Simulation summary

At the r²SCAN level, a Ga atom (bonded to 4 O; 3.52 Å from the defect) at an O vacancy (charge 0; the missing O was bonded to 1 In and 3 Ga; nearest metals Ga at 1.4 Å, In at 2.0 Å, Ga at 2.3 Å, Ga at 2.6 Å and Ga at 3.5 Å) in In-Ga-Zn oxide (amorphous, 1:2:1 metal atomic ratio) (remark: not checked against measurements; a learned potential made the glass; with the core hole its sign may differ) shows a Ga 1s BE shift (initial state only) vs. mean Ga BE of the defect-free film of -0.04 eV and an initial-state ΔBE(Ga 1s) vs. the same atom without the defect of -0.25 eV. According to r²SCAN, a Ga atom (bonded to 5 O; 3.11 Å from the defect) at an O vacancy (charge 0; the missing O was bonded to 3 Ga; nearest metals Ga at 1.4 Å, Ga at 1.7 Å, Ga at 2.8 Å, Ga at 3.1 Å and Ga at 3.3 Å) in amorphous oxide of In and Ga in the atomic ratio 1:5 (remark: not checked against measurements; a learned potential made the glass; includes a lasting rearrangement of the glass; with the core hole its sign may differ) has a Ga 1s BE shift (initial state only) vs. mean Ga BE of the defect-free film of -0.15 eV and an initial-state ΔBE(Ga 1s) vs. the same atom without the defect of -0.06 eV. According to r²SCAN, a Ga atom (bonded to 4 O; 3.89 Å from the defect) at an O vacancy (charge 0; the missing O was bonded to 1 In and 2 Ga; nearest metals Ga at 1.5 Å, In at 1.5 Å, Ga at 2.5 Å, Ga at 3.3 Å and In at 3.4 Å) in amorphous oxide of In and Ga in the atomic ratio 1:2 (remark: not checked against measurements; a learned potential made the glass; with the core hole its sign may differ) has a Ga 1s BE shift (initial state only) vs. mean Ga BE of the defect-free film of 0.38 eV and an initial-state ΔBE(Ga 1s) vs. the same atom without the defect of 0.00 eV. According to r²SCAN, a Ga atom (neighbours O at 1.82, 1.83 and 1.86 Å; H at 1.60 Å; nearest metal Ga at 2.95 Å; 1.6 Å from the defect) at an O vacancy holding two H (charge 0; as two H on metals; the missing O was bonded to 2 Ga and 1 Zn; nearest metals Ga at 1.7 Å, Ga at 1.9 Å, Zn at 2.0 Å, Zn at 3.0 Å and Ga at 3.1 Å) in amorphous Ga-Zn oxide (Ga:Zn = 2:1) (remark: not checked against measurements; a learned potential made the glass; with the core hole its sign may differ) has a Ga 1s BE shift (initial state only) vs. mean Ga BE of the defect-free film of 0.14 eV and an initial-state ΔBE(Ga 1s) vs. the same atom without the defect of 0.32 eV. According to r²SCAN, a Ga atom (bonded to 4 O; 3.90 Å from the defect) at an O vacancy holding two H (charge +2; as one H on metal and a hydroxyl; the missing O was bonded to 1 In, 1 Ga and 2 Zn; nearest metals Ga at 1.9 Å, Zn at 2.0 Å, In at 2.6 Å, Ga at 3.3 Å and Zn at 3.5 Å) in In-Ga-Zn oxide (amorphous, 1:1:4 metal atomic ratio) (remark: not checked against measurements; a learned potential made the glass; the structure isn't a minimum in HSE06; without the cell's charged background, about 0.2 eV higher per unit of positive charge; with the core hole its sign may differ) has a Ga 1s BE shift (initial state only) vs. mean Ga BE of the defect-free film of -0.04 eV and an initial-state ΔBE(Ga 1s) vs. the same atom without the defect of 0.09 eV. According to r²SCAN, a Ga atom (bonded to 5 O; to 6 O without the defect; 2.10 Å from the defect) at an O vacancy (charge +2; the missing O was bonded to 4 Ga; nearest metals Ga at 2.1 Å, Ga at 2.2 Å, Ga at 2.3 Å, Ga at 2.5 Å and Ga at 3.4 Å) in Ga2O3 in the amorphous phase (remark: not checked against measurements; a learned potential made the glass; without the cell's charged background, about 0.2 eV higher per unit of positive charge; with the core hole its sign may differ) has a Ga 1s BE shift (initial state only) vs. mean Ga BE of the defect-free film of 0.34 eV and an initial-state ΔBE(Ga 1s) vs. the same atom without the defect of 0.65 eV. At the r²SCAN level, a Ga atom (with a share of the trapped electrons; neighbours O at 1.84, 1.89 and 1.93 Å; nearest metal Ga at 2.44 Å; 1.74 Å from the defect) at an O vacancy holding one H (charge -1; as H on metal; the missing O was bonded to 2 Ga and 1 Zn; nearest metals Ga at 1.5 Å, Ga at 1.7 Å, Zn at 2.1 Å, Zn at 3.2 Å and Zn at 3.4 Å) in amorphous In-Ga-Zn oxide (In:Ga:Zn = 1:1:2) (remark: not checked against measurements; a learned potential made the glass; metals trap two of the electrons, and in HSE06 such forms are almost never as stable as charge +1; without the cell's charged background, about 0.2 eV higher per unit of positive charge; with the core hole its sign may differ) shows a Ga 1s BE shift (initial state only) vs. mean Ga BE of the defect-free film of -0.25 eV and an initial-state ΔBE(Ga 1s) vs. the same atom without the defect of 0.02 eV. According to r²SCAN, a Ga atom (bonded to 4 O; 1.92 Å from the defect) at an O vacancy (charge +2; the missing O was bonded to 1 Ga and 2 Zn; nearest metals Zn at 1.8 Å, Ga at 1.9 Å, Zn at 2.2 Å, Ga at 3.1 Å and Zn at 3.4 Å) in amorphous oxide of Ga and Zn in the atomic ratio 1:2 (remark: not checked against measurements; a learned potential made the glass; includes a lasting rearrangement of the glass; without the cell's charged background, about 0.2 eV higher per unit of positive charge; with the core hole its sign may differ) has a Ga 1s BE shift (initial state only) vs. mean Ga BE of the defect-free film of 0.44 eV and an initial-state ΔBE(Ga 1s) vs. the same atom without the defect of 0.30 eV. According to r²SCAN, a Ga atom (bonded to 5 O; 3.85 Å from the defect) at interstitial H (charge +1; as a hydroxyl; nearest metals In at 2.5 Å, In at 2.6 Å, In at 2.6 Å, In at 2.7 Å and Ga at 2.8 Å) in amorphous In-Ga-Zn oxide (In:Ga:Zn = 4:1:1) (remark: not checked against measurements; a learned potential made the glass; without the cell's charged background, about 0.2 eV higher per unit of positive charge; with the core hole its sign may differ) has a Ga 1s BE shift (initial state only) vs. mean Ga BE of the defect-free film of 0.19 eV and an initial-state ΔBE(Ga 1s) vs. the same atom without the defect of 0.04 eV. At the r²SCAN level, a Ga atom (bonded to 5 O; 3.73 Å from the defect) at an O vacancy holding one H (charge +1; as H on metal; the missing O was bonded to 3 Ga; nearest metals Ga at 1.8 Å, Ga at 1.8 Å, Ga at 2.0 Å, Zn at 2.9 Å and Ga at 3.0 Å) in amorphous oxide of Ga and Zn in the atomic ratio 5:1 (remark: not checked against measurements; a learned potential made the glass; without the cell's charged background, about 0.2 eV higher per unit of positive charge; with the core hole its sign may differ) shows a Ga 1s BE shift (initial state only) vs. mean Ga BE of the defect-free film of -0.32 eV and an initial-state ΔBE(Ga 1s) vs. the same atom without the defect of 0.04 eV. At the r²SCAN level, a Ga atom (bonded to 4 O and 1 H; to 4 O without the defect; 1.81 Å from the defect) at interstitial H (charge -1; as H on metal; nearest metals Ga at 1.6 Å, Ga at 1.8 Å, Zn at 2.8 Å, Ga at 3.1 Å and In at 3.2 Å) in In-Ga-Zn oxide (amorphous, 1:4:1 metal atomic ratio) (remark: not checked against measurements; a learned potential made the glass; usually not the lowest form at this charge; without the cell's charged background, about 0.2 eV higher per unit of positive charge; with the core hole its sign may differ) shows a Ga 1s BE shift (initial state only) vs. mean Ga BE of the defect-free film of 0.41 eV and an initial-state ΔBE(Ga 1s) vs. the same atom without the defect of -0.13 eV. At the r²SCAN level, a Ga atom (bonded to 4 O; 3.44 Å from the defect) at interstitial H (charge -1; as H on metal; nearest metals Zn at 1.6 Å, Zn at 1.8 Å, Ga at 2.5 Å, Zn at 3.1 Å and Zn at 3.3 Å) in In-Ga-Zn oxide (amorphous, 1:3:6 metal atomic ratio) (remark: not checked against measurements; a learned potential made the glass; usually not the lowest form at this charge; without the cell's charged background, about 0.2 eV higher per unit of positive charge; with the core hole its sign may differ) shows a Ga 1s BE shift (initial state only) vs. mean Ga BE of the defect-free film of -0.38 eV and an initial-state ΔBE(Ga 1s) vs. the same atom without the defect of -0.09 eV. At the r²SCAN level, a Ga atom (bonded to 4 O; 3.76 Å from the defect) at interstitial H (charge +1; as a hydroxyl; nearest metals Zn at 2.3 Å, Zn at 2.4 Å, Zn at 2.4 Å, Ga at 2.6 Å and Zn at 3.1 Å) in amorphous oxide of Ga and Zn in the atomic ratio 1:5 (remark: not checked against measurements; a learned potential made the glass; includes a lasting rearrangement of the glass; without the cell's charged background, about 0.2 eV higher per unit of positive charge; with the core hole its sign may differ) shows a Ga 1s BE shift (initial state only) vs. mean Ga BE of the defect-free film of -0.09 eV and an initial-state ΔBE(Ga 1s) vs. the same atom without the defect of 0.08 eV. According to r²SCAN, a Ga atom (with a share of the trapped electrons; neighbours O at 1.85, 1.87 and 1.92 Å; nearest metal In at 2.68 Å; 1.71 Å from the defect) at an O vacancy (charge 0; the missing O was bonded to 2 In and 2 Ga; nearest metals In at 1.7 Å, Ga at 1.7 Å, In at 2.1 Å, Ga at 2.9 Å and Ga at 3.6 Å) in amorphous oxide of In and Ga in the atomic ratio 2:1 (remark: not checked against measurements; a learned potential made the glass; includes a lasting rearrangement of the glass; with the core hole its sign may differ) has a Ga 1s BE shift (initial state only) vs. mean Ga BE of the defect-free film of 0.24 eV and an initial-state ΔBE(Ga 1s) vs. the same atom without the defect of 0.28 eV. At the r²SCAN level, a Ga atom (with a share of the trapped electrons; neighbours O at 1.85, 1.97 and 2.00 Å; nearest metal Zn at 2.40 Å; 1.68 Å from the defect) at an O vacancy (charge 0; the missing O was bonded to 2 Ga and 1 Zn; nearest metals Zn at 1.4 Å, Ga at 1.7 Å, Ga at 3.0 Å, Ga at 3.1 Å and Ga at 3.4 Å) in amorphous oxide of Ga and Zn in the atomic ratio 1:1 (remark: not checked against measurements; a learned potential made the glass; with the core hole its sign may differ) shows a Ga 1s BE shift (initial state only) vs. mean Ga BE of the defect-free film of -0.35 eV and an initial-state ΔBE(Ga 1s) vs. the same atom without the defect of -0.33 eV. At the r²SCAN level, a Ga atom (bonded to 4 O; 2.71 Å from the defect) at interstitial H (charge -1; as a hydroxyl; nearest metals In at 2.5 Å, In at 2.6 Å, In at 2.6 Å, Ga at 2.7 Å and Zn at 3.0 Å) in In-Ga-Zn oxide (amorphous, 5:1:3 metal atomic ratio) (remark: not checked against measurements; a learned potential made the glass; it may ionize in a larger cell; metals trap two of the electrons, and in HSE06 such forms are almost never as stable as charge +1; without the cell's charged background, about 0.2 eV higher per unit of positive charge; with the core hole its sign may differ) shows a Ga 1s BE shift (initial state only) vs. mean Ga BE of the defect-free film of 0.01 eV and an initial-state ΔBE(Ga 1s) vs. the same atom without the defect of -0.10 eV. According to r²SCAN, a Ga atom (bonded to 5 O; to 4 O without the defect; 2.63 Å from the defect) at an O vacancy holding two H (charge +2; as one H on metal and a hydroxyl; the missing O was bonded to 3 In and 1 Ga; nearest metals In at 2.1 Å, In at 2.2 Å, Ga at 2.4 Å, In at 2.4 Å and Ga at 3.7 Å) in In-Ga-Zn oxide (amorphous, 3:2:1 metal atomic ratio) (remark: not checked against measurements; a learned potential made the glass; without the cell's charged background, about 0.2 eV higher per unit of positive charge; with the core hole its sign may differ) has a Ga 1s BE shift (initial state only) vs. mean Ga BE of the defect-free film of -0.12 eV and an initial-state ΔBE(Ga 1s) vs. the same atom without the defect of 0.06 eV. At the r²SCAN level, a Ga atom (bonded to 4 O; 3.12 Å from the defect) at interstitial H (charge -1; as H on metal; nearest metals In at 1.9 Å, Ga at 1.9 Å, Zn at 2.0 Å, Ga at 3.1 Å and Ga at 3.3 Å) in In-Ga-Zn oxide (amorphous, 1:3:2 metal atomic ratio) (remark: not checked against measurements; a learned potential made the glass; usually not the lowest form at this charge; without the cell's charged background, about 0.2 eV higher per unit of positive charge; with the core hole its sign may differ) shows a Ga 1s BE shift (initial state only) vs. mean Ga BE of the defect-free film of 0.27 eV and an initial-state ΔBE(Ga 1s) vs. the same atom without the defect of -0.20 eV. At the r²SCAN level, a Ga atom (bonded to 4 O; 3.71 Å from the defect) at an O vacancy (charge +2; the missing O was bonded to 1 In, 1 Ga and 1 Zn; nearest metals Zn at 2.3 Å, In at 2.4 Å, Ga at 2.6 Å, In at 3.0 Å and In at 3.2 Å) in In-Ga-Zn oxide (amorphous, 2:3:1 metal atomic ratio) (remark: not checked against measurements; a learned potential made the glass; includes a lasting rearrangement of the glass; without the cell's charged background, about 0.2 eV higher per unit of positive charge; with the core hole its sign may differ) shows a Ga 1s BE shift (initial state only) vs. mean Ga BE of the defect-free film of -0.14 eV and an initial-state ΔBE(Ga 1s) vs. the same atom without the defect of -0.06 eV. According to r²SCAN, a Ga atom (bonded to 4 O; 3.45 Å from the defect) at an O vacancy (charge +2; the missing O was bonded to 1 In and 2 Ga; nearest metals In at 2.4 Å, Ga at 2.9 Å, In at 3.3 Å, Ga at 3.4 Å and Ga at 3.5 Å) in amorphous oxide of In and Ga in the atomic ratio 1:1 (remark: not checked against measurements; a learned potential made the glass; includes a lasting rearrangement of the glass; without the cell's charged background, about 0.2 eV higher per unit of positive charge; with the core hole its sign may differ) has a Ga 1s BE shift (initial state only) vs. mean Ga BE of the defect-free film of 0.10 eV and an initial-state ΔBE(Ga 1s) vs. the same atom without the defect of 0.01 eV. According to r²SCAN, a Ga atom (bonded to 4 O; 3.25 Å from the defect) at an O vacancy (charge +2; the missing O was bonded to 2 In and 1 Ga; nearest metals Ga at 2.0 Å, In at 2.2 Å, In at 2.5 Å, Ga at 3.3 Å and Zn at 3.6 Å) in In-Ga-Zn oxide (amorphous, 2:1:2 metal atomic ratio) (remark: not checked against measurements; a learned potential made the glass; includes a lasting rearrangement of the glass; without the cell's charged background, about 0.2 eV higher per unit of positive charge; with the core hole its sign may differ) has a Ga 1s BE shift (initial state only) vs. mean Ga BE of the defect-free film of -0.07 eV and an initial-state ΔBE(Ga 1s) vs. the same atom without the defect of -0.15 eV. At the r²SCAN level, a Ga atom (bonded to 5 O; 3.36 Å from the defect) at an O vacancy holding two H (charge 0; as two H on metals; the missing O was bonded to 2 In and 1 Ga; nearest metals In at 1.8 Å, Ga at 2.0 Å, In at 2.9 Å, Zn at 3.1 Å and In at 3.3 Å) in In-Ga-Zn oxide (amorphous, 3:1:1 metal atomic ratio) (remark: not checked against measurements; a learned potential made the glass; includes a lasting rearrangement of the glass; with the core hole its sign may differ) shows a Ga 1s BE shift (initial state only) vs. mean Ga BE of the defect-free film of -0.03 eV and an initial-state ΔBE(Ga 1s) vs. the same atom without the defect of 0.08 eV. According to r²SCAN, a Ga atom (bonded to 4 O; 3.53 Å from the defect) at an O vacancy with one H 2.4 Å away (charge -1; as H on metal; the missing O was bonded to 3 In and 1 Ga; the metals nearest to the vacant site are Ga at 1.4 Å, In at 1.9 Å, In at 2.1 Å, In at 2.5 Å and Ga at 3.4 Å) in InGaZnO4 in the amorphous phase (remark: not checked against measurements; a learned potential made the glass; it may ionize in a larger cell; metals trap two of the electrons, and in HSE06 such forms are almost never as stable as charge +1; without the cell's charged background, about 0.2 eV higher per unit of positive charge; with the core hole its sign may differ) has a Ga 1s BE shift (initial state only) vs. mean Ga BE of the defect-free film of 0.05 eV and an initial-state ΔBE(Ga 1s) vs. the same atom without the defect of 0.01 eV.